Calculations on ZnSiSe3 (No. 8) with hybrid DFT (HSE06) yield a calculated band gap Eg of 1.36 eV. With DFT (r2SCAN), we obtain for BaCa2MgCd5AsP5 (Cm) a DOS effective mass of electrons mde of 0.16 m_e, a density of states effective mass of holes mdh of 0.84 m_e, a smallest vertical gap to the next band up among states near the conduction band edge of 0.17 eV, an electron effective mass in the lightest direction of 0.16 m_e, a heaviest principal electron mass of 0.20 m_e and a CB to CB+1 separation ΔE at the CBM k-point of 0.23 eV.